Computed values

formula & symmetry & system & theory & remark & D(E) averaged from about 0.4 eV below to about 0.4 eV above E$_{F}$ [states/eV per atom] \\
\hline
GaAl$_{7}$ & Cmmm & neutral Ga on the Al site (next to 12 Al), 32-site supercell & PBE & - & 0.383 \\
SnGe$_{2}$ & P-3m1 & neutral Sn vacancy defect, 24-site supercell & LDA & - & 0.265 \\
Hf$_{8}$C$_{5}$ & R-3m & Zr substitutional on Hf (3-fold site), x_Zr = 3.12% & r2SCAN & - & 0.378 \\
Ti$_{3}$Ta$_{2}$Nb$_{3}$C$_{4}$ & P3m1 & - & PBEsol & doubtful: the average over energy may be far from the value at the Fermi level itself, and can even change the other way & 0.700 \\
Hf3Zr3Al2N2 & Amm2 & neutral Al-on-Hf antisite (14-fold site), 30-atom cell & PBEsol & - & 0.546 \\
Hf2S2SeTe & P3m1 & I substituting for Te, 1 in 4 & r2SCAN & - & 0.292 \\
TaWC$_{2}$ & Pmm2 & - & rSCAN & - & 0.524 \\
NbMo3S7Se & P3m1 & - & SCAN & - & 0.183 \\